DFT results

formula & space group & system & method & result & experimental value \\
\hline
Co$_{4}$CsAs$_{4}$ & Cmmm & (0 1 0) slab, spin-paired calculation & r²SCAN & E$_{surf}$ 0.22 J/m2 & - \\
PdLi$_{2}$Si & P4$_{2}$/mmc & (1 0 1) slab & r²SCAN & vacuum work function 2.71 eV & - \\
Sn$_{4}$Pt$_{4}$HfLu$_{3}$ & I$\bar{4}$2m & (0 0 1) slab & r²SCAN & E$_{surf}$ 1.47 J/m2 & - \\
Sn$_{3}$Ca$_{9}$O$_{2}$ & P$\bar{3}$m1 & - & r²SCAN & cell volume per atom 24.9 Å³/atom & - \\
AlLi$_{3}$ & Pm$\bar{3}$m & - & r²SCAN & width of the spectral range with hyperbolic behavior 0.00 eV; chroma 1; lightness in CIE L*a*b* colour space 95; red–green coordinate a* 0.00; CIELAB b* 1; smallest principal value of ħω_p 7.19 eV & - \\
In$_{2}$S$_{3}$ (indium sulfide) & Fddd & temperature: 300, bands: hse06, carriers: electrons, doping: 19 & AMSET without the carriers' screening of phonons (r²SCAN's bands fitted to HSE06's, with spin-orbit coupling) & μ$_{e}$ (AMSET, 300 K) 22 cm2/V·s; electron mobility μ$_{e}$ at 300 K along the second-highest-mobility axis (AMSET) 30 cm2/V·s; Fröhlich scattering fraction for electrons in the impurity-free crystal at 300 K 99 %; polar optical phonon scattering rate of electrons in the pure crystal at 300 K 127.7 per ps; AMSET-calculated mobility at 300 K for an electron concentration of 10¹⁹ cm⁻³ 19 cm2/V·s; electrical conductivity at an electron concentration of 10¹⁹ cm⁻³ and 300 K (AMSET) 30 S/cm & In2S3 (I41/amd): electron mobility = 17.6 cm²/(V s) \\
K2CuVS4 & Fddd & - & r²SCAN & formation energy per atom -1.18 eV/atom & - \\
Be$_{4}$ZnS$_{5}$ & I$\bar{4}$ & temperature: 300 & Boltzmann equation in r²SCAN & lattice thermal conductivity (κ$_{xx}$ + κ$_{yy}$ + κ$_{zz}$)/3 at 300 K (r2SCAN, BTE) 29.41 W/(m K); κ$_{lat}$ along the lowest-conductivity axis (T = 300 K, r²SCAN) 29.4 W/(m K); anisotropy factor κ$_{lat}$(max)/κ$_{lat}$(min) at T = 300 K from the BTE with the r2SCAN meta-GGA 1.00; mean fractional phonon linewidth at T = 300 K from r²SCAN Boltzmann transport calculations 0.49 %; relative coherence contribution to the lattice thermal conductivity at 300 K (BTE, r2SCAN) 0.54 % & - \\
Pd8Te & I4/mmm & - & r²SCAN & cell volume per atom 15.6 Å³/atom & - \\
BiTaO$_{4}$ (bismuth tantalate) & Pnna & - & r²SCAN with the gap of HSE06, with independent particles & film extinction coefficient at 365 nm 0.00; thin-film refractive index (n) at λ = 365 nm 2.42 & - \\
ordered YTe$_{0.5}$Se$_{0.5}$ & R$\bar{3}$m & - & G0W0 from r²SCAN & hot-electron lifetime at 2 eV (G0W0) 4.3 fs; mean free path for inelastic scattering of 2 eV electrons at the G0W0 level 2.0 nm; mean free path for inelastic scattering of 5 eV electrons at the G0W0 level 0.6 nm; G0W0 quasiparticle lifetime of holes 2 eV below the Fermi level 2.4 fs; hot-hole inelastic mean free path λ$_{h}$ at 2 eV from one-shot GW 1.4 nm & - \\
Na$_{2}$H$_{2}$O$_{2}$P$_{2}$F$_{12}$ & P$\bar{1}$ & - & r²SCAN+rVV10 & crystal density 2.71 g/cc; energy above the convex hull of competing phases 71 meV atom⁻¹; atomization energy per atom 4.01 eV/atom & - \\